{"formula": "rhombohedral LiN₃", "sg": "R-3m, rhombohedral", "xc": "r²SCAN", "remark": "doubtful", "direction-averaged hole mass mh (harmonic mean) [m0]": 2.024}
{"formula": "hexagonal CuNb", "sg": "P6₃/mmc, hexagonal", "xc": "r²SCAN", "average electron speed at the Fermi level [10⁵ m/s]": 3.011}